Computed values

Compound & Symmetry & System & Functional & Volume per atom [Å³/atom] \\
\hline
BiInCu$_{6}$ & Pmm2, #25 & +1.5% biaxial strain in the (001) plane & DFT (PBE) & 15.7 \\